Compound; Symmetry; Case; Method; Remark; Result
AgGd2Ge2; P4/mbm; -; PET-OMat-S (machine-learned potential); -; "modulus of rigidity (Hill average) 37.92 GPa; VRH Young's modulus 96.17 GPa; c11 88.60 GPa; c12 56.47 GPa; c13 52.31 GPa; c33 129.5 GPa"
NbMoN2; P-3m1; uniaxially strained by -3% along [0001]; r2SCAN meta-GGA; -; "density of electronic states g(E) within roughly 0.2 eV on either side of the Fermi level 0.383 states/eV per atom; average electron speed at the Fermi level 6.121 10⁵ m/s; uniaxial stress σ (positive in tension) -21.57 GPa"
Li8HfO6; R-3; (0001) in-plane biaxial strain of +2%; PET-OMat-S (machine-learned potential); -; "strain energy 3.980 meV atom⁻¹; ⟨σ_∥⟩ (tension positive) 3.472 GPa"
TiCo6Sn3Si3; P3m1; -; DFT (PBE); -; E_f -0.21 eV atom⁻¹
NbAgSi2; P4/nmm; -; PET-OMAD-S (machine-learned potential); without LO-TO splitting; highest-frequency Γ mode without LO–TO splitting 336 1/cm
HfSnSe10; -; 2D slab; DFT (PBE); -; electron work function 5.23 eV
rock-salt SiC; -; -; DFT-LDA; doubtful: it includes the strain energy of another functional's geometry; energy relative to the R-3m phase 330.7 meV atom⁻¹
CdInGaSe4; P222; -; HSE06 hybrid DFT; -; calculated smallest direct gap 1.804 eV
Sn2GeSiO8; Pm; -1.5% biaxial strain in the (001) plane; rigid-ion Morse (force field); -; "strain energy 5.655 meV atom⁻¹; ⟨σ_∥⟩ (tension positive) -5.902 GPa"
Hf2NbCr2C5; R3m; ferromagnetically ordered; DFT (PBEsol); -; "density of electronic states g(E) within roughly 0.4 eV on either side of the Fermi level 0.434 states/eV per atom; spin polarization near the Fermi level 29.49 %; largest on-site spin moment 1.401 Bohr magnetons"
BAlP2; R3m; -; revTPSS; -; V/N 16.0 Å³/atom
Mn2P2O7; C2/m; started as C2; MACE-MPA-0 (machine-learned potential); not the ground state; energy relative to the C2/m phase 0.00 meV atom⁻¹